When the reaction CH3OH* → CH2OH* + H* on Rh(211) precovered with 1.7 hfac per nm² (1.78 nm² cell, hfac: hexafluoroacetylacetonate) is calculated with harmonic transition-state theory on r2SCAN+rVV10//rev-vdW-DF2 (remark: the same calculation in rev-vdW-DF2 missed its lab check on clean surfaces' barriers; the layer has a lower arrangement that the search missed; the layer rearranges into a higher form than its reference, and a lower one may exist; the search may have missed a lower arrangement of the layer; any barrier to entering the layer is left out; the slab's lower magnetic state isn't used), the log10 of the reactive sticking probability at 300 °C, assuming no blocking by the layer is 0.0. When hydrogen loss from adsorbed SiH$_3$Cl (SiH$_3$Cl* → SiH$_2$Cl* + H*) on the Si-terminated C54-TiSi$_2$(111) slab carrying 4.4 preadsorbed CH$_3$CH(CH$_3$)O/nm² (cell cross-section 1.36 nm^2) is calculated with harmonic transition-state theory on r2SCAN+rVV10//rev-vdW-DF2 (remark: the same calculation in rev-vdW-DF2 missed its lab check on clean surfaces' barriers; the layer has a lower arrangement that the search missed; the surface itself rearranges; counts from the reactant's rearranged layer; the top may be too high, as its layer is in a higher form than the reactant's; the search may have missed a lower arrangement of the layer; any barrier to entering the layer is left out), the log10 of the reactive sticking probability at 300 °C, assuming no blocking by the layer is -5.8. We ran harmonic transition-state theory on rev-vdW-DF2 on the reaction SiH3Cl* → SiH3* + Cl* on Si-terminated CoSi2(111) precovered with 9.9 Cl per nm² (1.12 nm² cell) (remark: this method missed its lab check on clean surfaces' barriers; the layer has a lower arrangement that the search missed; the saddle has no imaginary mode on a rigid slab; the layer rearranges into a higher form than its reference, and a lower one may exist; may include a further rebuilding of the surface; DFT didn't follow the whole path) and found that its log10 of the reactive sticking probability at 300 °C, assuming no blocking by the layer is -34.8. We ran harmonic transition-state theory on RPBE//rev-vdW-DF2 on SiH$_3$Cl* → SiH$_3$* + Cl* on Si-terminated tetragonal WSi$_2$(112) with 14.5 preadsorbed Si atoms/nm² (cell cross-section 1.24 nm^2) (remark: the search may have missed a lower arrangement of the layer) and found that its reactive sticking coefficient at 300 °C (log10) is -8.6. When the reaction Ru(acac)2(CO)2* → Ru(acac)(CO)2* + acac* on Al-terminated RuAl(100) precovered with 4.3 C2H5 per nm² (1.61 nm² cell, acac: acetylacetonate) is calculated with harmonic transition-state theory on RPBE//rev-vdW-DF2 (remark: any barrier to entering the layer is left out; only an estimate, as no saddle converged; may be too fast, as any rise to the separated fragments isn't counted), the log10 of the reactive sticking probability at 300 °C, assuming no blocking by the layer is -34.3. We ran harmonic transition-state theory on RPBE//rev-vdW-DF2 on the splitting of surface-bound SiH$_2$I$_2$ into surface-bound SiHI$_2$ and H on the Co/Si-terminated (100) face of CoSi already carrying 5.1 adsorbed iodine atoms per square nanometer (cell cross-section 1.17 nm^2) (remark: the layer rearranges into a higher form than its reference, and a lower one may exist; the search may have missed a lower arrangement of the layer; any barrier to entering the layer is left out) and found that its log10 of the reactive sticking probability at 300 °C, assuming no blocking by the layer is -20.4. We ran harmonic transition-state theory on r2SCAN+rVV10//rev-vdW-DF2 on the reaction RuCp2* → Ru(cyclo[CCHCHCHCH])(Cp)* + H* on Ru(10-15) precovered with 8.9 NH per nm² (cell cross-section 1.69 nm^2) (remark: the same calculation in rev-vdW-DF2 missed its lab check on clean surfaces' barriers; any barrier to entering the layer is left out; may be too fast, as any rise to the separated fragments isn't counted) and found that its log10 of the reactive sticking probability at 300 °C, assuming no blocking by the layer is -0.2. We ran harmonic transition-state theory on RPBE//rev-vdW-DF2 on the (CH$_3$)$_3$CN ligand dissociation Mo((CH$_3$)$_3$CN)2Cl$_2$* → Mo((CH$_3$)$_3$CN)Cl$_2$* + (CH$_3$)$_3$CN* on molybdenum(110) at an Zn precoverage of 14.3 nm⁻² (cell cross-section 1.75 nm^2) (remark: the barrier may be far too high, as the top wasn't joined to the reactant; no saddle, as the path falls straight to the products; may be too fast, as any rise to the separated fragments isn't counted) and found that its reactive sticking coefficient at 300 °C (log10) is -25.5. When the cleavage of SiH$_3$N(C(CH$_3$)(NCH(CH$_3$)$_2$))(CH(CH$_3$)$_2$)* into N,N'-diisopropylacetamidinate (iPr-amd*) and SiH$_3$* on Ni/Si-terminated NiSi(010) in the b < a < c setting (iPr-amd: N,N'-diisopropylacetamidinate) is calculated with harmonic transition-state theory on optB88-vdW//rev-vdW-DF2 (remark: the same calculation in rev-vdW-DF2 missed its lab check on barriers; the surface itself rearranges; the barrier may be too low, as DFT didn't follow the whole path), the reactive sticking coefficient at 300 °C (log10) is 0.0. When the Al(C$_2$H$_5$)$_3$* → Al(C$_2$H$_5$)$_2$* + C$_2$H$_5$* step on a mixed Al/Ir-terminated IrAl(110) slab carrying 3.9 co-adsorbed C$_2$H$_5$ per nm² beforehand (cell cross-section 1.02 nm^2) is calculated with harmonic transition-state theory on rev-vdW-DF2 (remark: this method missed its lab check on clean surfaces' barriers; may be too fast, as any rise to the separated fragments isn't counted), the log10 of the reactive sticking probability at 300 °C, assuming no blocking by the layer is -0.5. We ran harmonic transition-state theory on RPBE//rev-vdW-DF2 on TaCl$_5$* → TaCl$_4$* + Cl* over Si-terminated TaSi$_2$(10$\bar{1}$2) in the presence of 3.9 N(CH$_3$)$_2$ per nm² (cell cross-section 1.53 nm^2) (remark: the layer rearranges into a higher form than its reference, and a lower one may exist; the barrier may be far too high, as the top wasn't joined to the reactant; no saddle, as the path falls straight to the products; may be too fast, as any rise to the separated fragments isn't counted) and found that its log10 of the reactive sticking probability at 300 °C, assuming no blocking by the layer is -39.0. We ran harmonic transition-state theory on optB88-vdW//rev-vdW-DF2 on the elementary step AlH(CH$_3$)$_2$* → Al(CH$_3$)$_2$* + H* on RhAl(110) (Al/Rh termination, Rh precoverage 15.8 nm⁻²) (cell cross-section 1.01 nm^2) (remark: the same calculation in rev-vdW-DF2 missed its lab check on clean surfaces' barriers) and found that its reactive sticking coefficient at 300 °C (log10) is 0.0. We ran harmonic transition-state theory on optB88-vdW//rev-vdW-DF2 on HCOOH* dissociation to COOH* and H* on the Ir(211) surface at a Cp precoverage of 1.6 nm⁻² (cell cross-section 1.82 nm^2) (remark: the same calculation in rev-vdW-DF2 missed its lab check on clean surfaces' barriers; any barrier to entering the layer is left out) and found that its log10 of the reactive sticking probability at 300 °C, assuming no blocking by the layer is 0.0. We ran harmonic transition-state theory on r2SCAN+rVV10//rev-vdW-DF2 on surface Al(C$_2$H$_5$)$_3$ splitting into Al(C$_2$H$_5$)$_2$ and C$_2$H$_5$, all adsorbed, on Al/Sc-terminated Al$_3$Sc(111) precovered with 2.5 C5H5 (Cp) per nm² (cell cross-section 2.03 nm^2) (remark: the same calculation in rev-vdW-DF2 missed its lab check on clean surfaces' barriers; any barrier to entering the layer is left out; may be too fast, as any rise to the separated fragments isn't counted) and found that its log10 of the reactive sticking probability at 300 °C, assuming no blocking by the layer is -1.0. We ran harmonic transition-state theory on RPBE//rev-vdW-DF2 on the reaction SiHCl$_3$* → SiHCl$_2$* + Cl* on Ru/Si-terminated CsCl-type RuSi(110) with 16.5 Ru per nm² preadsorbed (cell cross-section 0.97 nm^2) (remark: the program warned about an electronic state; the saddle is mainly another motion than the bond's breaking; further bonds break past the saddle) and found that its reactive sticking coefficient at 300 °C (log10) is -9.3. When the reaction SiH$_3$N(CH$_3$)$_2$* → N(CH$_3$)$_2$* + SiH$_3$* on Si-terminated tetragonal MoSi$_2$(112) precovered with 14.5 F per nm² (cell cross-section 1.24 nm^2) is calculated with harmonic transition-state theory on RPBE//rev-vdW-DF2 (remark: the layer has a lower arrangement that the search missed; the barrier may be too high, as the path starts above the reactants' lowest state; the surface itself rearranges; the layer rearranges into a higher form than its reference, and a lower one may exist; may include a further rebuilding of the surface; may be too fast, as any rise to the separated fragments isn't counted), the log10 of the reactive sticking probability at 300 °C, assuming no blocking by the layer is -43.3. We ran harmonic transition-state theory on r2SCAN+rVV10//rev-vdW-DF2 on SiH$_3$CH$_3$(ads) → CH$_3$(ads) + SiH$_3$(ads) on NiSi$_2$(111) (Si termination, Cl precoverage 9.5 nm⁻²) (cell cross-section 1.15 nm^2) (remark: the same calculation in rev-vdW-DF2 missed its lab check on clean surfaces' barriers; the barrier may be too high, as the path starts above the reactants' lowest state; the surface itself rearranges; the layer rearranges into a higher form than its reference, and a lower one may exist) and found that its log10 of the reactive sticking probability at 300 °C, assuming no blocking by the layer is -31.4. We ran harmonic transition-state theory on r2SCAN+rVV10//rev-vdW-DF2 on MoO$_2$Br$_2$(a) → MoO$_2$Br(a) + Br(a) on Si-terminated Mo$_3$Si(110) predosed to a coverage of 5.9 I atoms/nm² (cell cross-section 1.35 nm^2) (remark: the same calculation in rev-vdW-DF2 missed its lab check on clean surfaces' barriers; the barrier may be far too high, as the path may not begin at the reactant's lowest pose; the layer rearranges into a higher form than its reference, and a lower one may exist; only an estimate, as no saddle converged; may be too fast, as any rise to the separated fragments isn't counted) and found that its log10 of the reactive sticking probability at 300 °C, assuming no blocking by the layer is -3.4. We ran harmonic transition-state theory on r2SCAN+rVV10//rev-vdW-DF2 on HCl(ad) → Cl(ad) + H(ad) on the Al-terminated Al$_3$Ta(110) slab pre-dosed with 9.3 C per nm² (cell cross-section 1.4 nm^2) (remark: the same calculation in rev-vdW-DF2 missed its lab check on clean surfaces' barriers; the layer has a lower arrangement that the search missed; the barrier may be far too high, as the path may not begin at the reactant's lowest pose; the surface itself rearranges; the layer rearranges into a higher form than its reference, and a lower one may exist; the search may have missed a lower arrangement of the layer; may include a further rebuilding of the surface; any barrier to entering the layer is left out) and found that its log10 of the reactive sticking probability at 300 °C, assuming no blocking by the layer is -1.0.